Simulation summary

La4Pt (I4/m), neutral oxygen at an interstitial site (O(i)), 25-atom cell, from the pure elements | DFT-PBEsol | E_f: -5.33 eV
fcc Ni(111), 18.0 Å film | MEAM (force field) | surface energy γ: 1.63 J m-2; vs experimental value: Ni (Fm-3m): mean surface energy = 1.73 J/m²